Calculated properties

PBEsol on r²SCAN geometries predicts that one impact of a neutral 25 eV Ne atom on dimerized Si(100) (2×1) with a single F chemisorbed on every dimer atom (0° incidence (along the normal), aimed 0.1 Å from the top Si atom, passing an F 1.5 Å above the top at 0.59 Å and an Si at the top at 0.10 Å, slab temperature 0 K) (remark: not checked against measurements; one trajectory, not a mean) has a net impact-induced energy change after slab relaxation, counting departed species at rest and taking the unimpacted slab plus free projectile as zero of 2.94 eV. PBEsol on r²SCAN geometries gives one impact of a neutral 35 eV Ar atom on monolayer WSe2 (0° incidence, targeted 0.1 Å from the highest atom, which is Se, passing 0.10 Å from Se level with the top and 1.81 Å from W 1.7 Å under the top, 0 K slab) (remark: not checked against measurements; one trajectory, not a mean) a net impact-induced energy change after slab relaxation, counting departed species at rest and taking the unimpacted slab plus free projectile as zero of 5.95 eV. PBEsol on r²SCAN geometries gives one impact of a neutral 75 eV Ar atom on bare W(110) (incident along the normal, aimed at a point 0.1 Å from the highest W atom, on a line that passes 0.10 Å from W at the top and 1.48 Å from W 2.1 Å below the top, slab at 0 K) (remark: not checked against measurements; a longer run might end differently; one trajectory, not a mean) a net impact-induced energy change after slab relaxation, counting departed species at rest and taking the unimpacted slab plus free projectile as zero of 4.76 eV. RPBE on r²SCAN geometries gives one impact of a neutral 50 eV Ar atom on free sheet of graphene (incident along the normal, on a line that passes 0.76 Å from C at the top and 0.86 Å from C at the top, slab at 0 K) (remark: not checked against measurements; one trajectory, not a mean) a net impact-induced energy change after slab relaxation, counting departed species at rest and taking the unimpacted slab plus free projectile as zero of 9.81 eV. r2SCAN gives one impact of a neutral 25 eV Kr atom on fluorinated m-HfO2(-111) (18.3 F/nm²) (0° incidence (along the normal), aimed 0.1 Å from the top Hf atom, passing an F 1.8 Å above the top at 0.54 Å and an Hf at the top at 0.10 Å, slab temperature 0 K) (remark: not checked against measurements; one trajectory, not a mean) a net impact-induced energy change after slab relaxation, counting departed species at rest and taking the unimpacted slab plus free projectile as zero of 1.25 eV. RPBE on r²SCAN geometries predicts that one impact of a neutral 25 eV Xe atom on Mo(110), with half a layer of O in threefold hollows (2×1) (incident along the normal, aimed at a point 0.1 Å from the highest Mo atom, on a line that passes 1.77 Å from O 1.1 Å above the top and 1.78 Å from O 1.1 Å above the top, slab at 0 K) (remark: not checked against measurements; one trajectory, not a mean) has a net impact-induced energy change after slab relaxation, counting departed species at rest and taking the unimpacted slab plus free projectile as zero of 0.36 eV. RPBE on r²SCAN geometries gives one impact of a neutral 50 eV Ar atom on clean Cu(111) surface (θ = 0°, trajectory passing 0.71 Å from one outermost Cu and 1.90 Å from a second outermost Cu, substrate at 0 K) (remark: not checked against measurements; one trajectory, not a mean) a net impact-induced energy change after slab relaxation, counting departed species at rest and taking the unimpacted slab plus free projectile as zero of 1.37 eV. PBEsol on r²SCAN geometries predicts that one impact of a neutral 25 eV Ar atom on bare a-Al2O3 surface (incidence along the surface normal, lateral distance 0.83 Å to the O atom 1.5 Å below the top and 1.21 Å to the Al atom 1.9 Å below the top, slab temperature 0 K) (remark: not checked against measurements; one trajectory, not a mean; a learned potential made the glass) has a net impact-induced energy change after slab relaxation, counting departed species at rest and taking the unimpacted slab plus free projectile as zero of 1.04 eV. r2SCAN gives one impact of a neutral 25 eV Ar atom on initially bare TiN(100), after 5.6 exchanges per nm² of N for O (incident along the normal, on a line that passes 1.02 Å from O at the top and 1.35 Å from Ti 0.2 Å below the top, slab at 0 K) (remark: not checked against measurements; one trajectory, not a mean) a net impact-induced energy change after slab relaxation, counting departed species at rest and taking the unimpacted slab plus free projectile as zero of 1.80 eV. r²SCAN+rVV10 on r²SCAN geometries predicts that one impact of a neutral 25 eV Kr atom on reconstructed amorphous SiO2 with F (normal incidence, aimed 0.1 Å from the highest Si atom, on a line passing 0.89 Å from an F 0.8 Å above the top and 0.10 Å from an Si 0.4 Å below the top, slab at 0 K) (remark: not checked against measurements; one trajectory, not a mean; a learned potential made the glass) has a net impact-induced energy change after slab relaxation, counting departed species at rest and taking the unimpacted slab plus free projectile as zero of 5.36 eV. RPBE on r²SCAN geometries predicts that one impact of a neutral 25 eV Ar atom on pristine (100)-oriented Si0.5Ge0.5 surface with p(2×2)-ordered asymmetric dimers (incident along the normal, aimed at a point 0.1 Å from the highest atom, which is Ge, on a line that passes 0.09 Å from Ge at the top and 1.84 Å from Ge 1.7 Å below the top, slab at 0 K) (remark: not checked against measurements; a longer run might end differently; one trajectory, not a mean) has a net impact-induced energy change after slab relaxation, counting departed species at rest and taking the unimpacted slab plus free projectile as zero of 3.05 eV.